Formula, Symmetry, System, Method, net magnetization [μB per atom]
W4Fe, #87, on the lattice of Cr4Fe, BLYP, 0.22
Mg5VO6, C2/m, -, rVV10+U+SOC, 0.25